crystal & system & method & remark & Bader charge on N in the ground state [e] & Bader atomic charge q(N) in the core-hole final state, hole charge counted [e] \\
\hline
clean AlN(10-10) slab & surface N atom (bonded to 3 Al, and to Si of the adsorbate; 0.2 Å above the adsorbate-free surface's top heavy atom) beside the adsorbed product of the step Si2Cl6 → SiCl3* + SiCl3* (SiCl3 = trichlorosilyl), coverage = 1.08/nm2 & r2SCAN on r2SCAN+rVV10 geometries & the product may have lower forms & -2.35 & -1.76 \\